{"compound": "ordered NpAs0.75P0.25", "space_group": "Im-3m", "method": "AM05", "remark": "doubtful: it includes the strain energy of another functional's geometry", "E_f [eV/atom]": -0.3}
{"compound": "ordered Hg0.5Mg0.25Zn0.25Se", "space_group": "I-4", "method": "PET-OMat-S (machine-learned potential)", "E_f [eV/atom]": -0.6}
{"compound": "ordered RuCoSi0.75Ge0.25", "space_group": "Pm", "method": "PBEsol", "E_f [eV/atom]": -0.4}
{"compound": "Cr3Pd7", "space_group": "C2/m", "method": "PET-OMat-S (machine-learned potential)", "remark": "not the ground state", "E_f [eV/atom]": -0.1}
{"compound": "Na3FeSiCO7", "space_group": "P21/m", "method": "BEEF-vdW", "remark": "not the ground state; doubtful: it includes the strain energy of another functional's geometry", "E_f [eV/atom]": -2.0}
{"compound": "PdNb2S3Se3", "space_group": "Cm", "method": "rev-vdW-DF2", "E_f [eV/atom]": -0.9}
{"compound": "Lu3ScGe4", "space_group": "Cm", "method": "PBEsol", "E_f [eV/atom]": -0.9}
{"compound": "ScBiO4", "space_group": "P2/c", "method": "r2SCAN", "E_f [eV/atom]": -2.1}
{"compound": "K2Li2PbO4", "space_group": "C2/m", "method": "vdW-DF-cx", "remark": "doubtful: it includes the strain energy of another functional's geometry", "E_f [eV/atom]": -1.7}
{"compound": "V5S4", "space_group": "I4/m", "method": "r2SCAN", "E_f [eV/atom]": -1.1}
{"compound": "HfPtZn", "space_group": "Cmcm", "method": "PET-MAD-S 1.6 (machine-learned potential)", "E_f [eV/atom]": -0.9}
{"compound": "ordered ZnS0.4Se0.2Te0.4", "space_group": "Cm", "method": "GAM", "remark": "doubtful: it includes the strain energy of another functional's geometry", "E_f [eV/atom]": -0.4}
{"compound": "TlAuI6", "space_group": "C2/m", "method": "PBEsol", "E_f [eV/atom]": -0.4}
{"compound": "Ag3Pd3InSb", "space_group": "Imm2", "method": "r²SCAN+SOC", "remark": "doubtful: it includes the strain energy of another functional's geometry", "E_f [eV/atom]": -0.2}
{"compound": "CdSn3Te4", "space_group": "P4/mmm", "method": "r²SCAN+SOC", "remark": "doubtful: it includes the strain energy of another functional's geometry", "E_f [eV/atom]": -0.3}
{"compound": "ordered Al0.5In0.5Bi2Se4", "space_group": "P2/m", "method": "HSE06", "remark": "doubtful: it includes the strain energy of another functional's geometry", "E_f [eV/atom]": -0.4}